DFT results

crystal & theory & remark & free energy of adsorption with harmonic vibrational contributions at 200 °C and 10 Pa [eV] & free energy of adsorption with harmonic vibrational contributions at 300 °C and 10 Pa [eV] & free energy of adsorption with harmonic vibrational contributions at 400 °C and 10 Pa [eV] \\
\hline
AlH2(N(CH3)2) adsorbed on Al-terminated Ni2Al3(10-11) & RPBE//rev-vdW-DF2 & the same calculation in rev-vdW-DF2 missed its lab check on binding energies & -0.42 & -0.14 & 0.13 \\
CH$_3$NHCCH* on Al/Cu-terminated θ-CuAl$_2$(101) & optB88-vdW//rev-vdW-DF2 & the same calculation in rev-vdW-DF2 missed its lab check on binding energies & -1.24 & -0.95 & -0.66 \\